Formula & Symmetry & Theory & Result \\
\hline
HgNiPaSe3 & P-1, #2 & r²SCAN+rVV10 & nickel electric field gradient (Vzz) 4.24 ×10²¹ V/m²; asymmetry parameter η of the Ni EFG tensor 0.62; absolute value of the nuclear quadrupole coupling constant of nickel 16.6 MHz; highest zero-field quadrupole resonance frequency of the Ni nuclei 8.84 MHz \\
Cs5BiMo4O16 & C2/c, #15 & r²SCAN & bismuth electric field gradient (Vzz) -22.1 ×10²¹ V/m²; asymmetry parameter η of the Bi EFG tensor 0.30; absolute value of the nuclear quadrupole coupling constant of bismuth 225 MHz; highest zero-field quadrupole resonance frequency of the Bi nuclei 37.3 MHz \\
CaNi9Si3 & C2/m, #12 & r²SCAN & calcium electric field gradient (Vzz) -0.73 ×10²¹ V/m²; asymmetry parameter η of the Ca EFG tensor 0.40; absolute value of the nuclear quadrupole coupling constant of calcium 0.721 MHz; highest zero-field quadrupole resonance frequency of the Ca nuclei 0.152 MHz \\
Mn2Pd9Bi & P4/mmm, #123 & r²SCAN & manganese electric field gradient (Vzz) 0.03 ×10²¹ V/m²; bismuth electric field gradient (Vzz) 6.26 ×10²¹ V/m²; asymmetry parameter η of the Bi EFG tensor 0.00; absolute value of the nuclear quadrupole coupling constant of bismuth 63.9 MHz; highest zero-field quadrupole resonance frequency of the Bi nuclei 10.6 MHz \\